Calculated properties

| formula | symmetry | case | theory | result |
|---|---|---|---|---|
| CuMn2As2O8 | P-1 | on the lattice of CuZn2As2O8 | r2SCAN meta-GGA | maximum local spin moment 4.270 Bohr magnetons |
| Sr<sub>2</sub>MnI<sub>6</sub> | P-31m | - | DFT-LDA | maximum local spin moment 4.304 Bohr magnetons |
| HfVI6 | C2/m | +1.5% biaxial strain in the (0001) plane, other dimensions held | DFT-LDA | maximum local spin moment 2.690 Bohr magnetons |
| LiSrCuF<sub>6</sub> | P312 | [1-100] axis strained uniaxially by +1.5% | DFT (PBEsol) | maximum local spin moment 1.128 Bohr magnetons; energy relative to the unstrained structure 0.482 meV atom⁻¹; stress along the uniaxial loading direction (positive for tension) 0.784 GPa |
| Cs<sub>3</sub>CuF<sub>6</sub> | P-1 | - | DFT (PBEsol) | maximum local spin moment 1.113 Bohr magnetons |
| MnSc<sub>2</sub>S<sub>2</sub>Se<sub>2</sub> | P1 | - | PBEsol+SOC | maximum local spin moment 4.212 Bohr magnetons; maximum absolute local orbital moment 0.009 Bohr magnetons |
| MoGaOCl4 | C2 | - | r2SCAN meta-GGA | maximum local spin moment 0.457 Bohr magnetons |
| MnGa2S4 | I-4 | -1.5% biaxial strain in the (001) plane | MGGAC | maximum local spin moment 4.450 Bohr magnetons |
| MnCr<sub>2</sub>SnO<sub>6</sub> | R3 | - | r2SCAN meta-GGA | maximum local spin moment 4.269 Bohr magnetons |
| PbFe<sub>2</sub>S<sub>4</sub> | I4/m | - | TASK | maximum local spin moment 3.632 Bohr magnetons |
| Sc<sub>3</sub>VO<sub>4</sub>Br<sub>4</sub> | Fmm2 | - | rVV10 | maximum local spin moment 1.592 Bohr magnetons |
| SrCu<sub>2</sub>F<sub>6</sub> | P-31m | - | r²SCAN+rVV10 | maximum local spin moment 0.785 Bohr magnetons |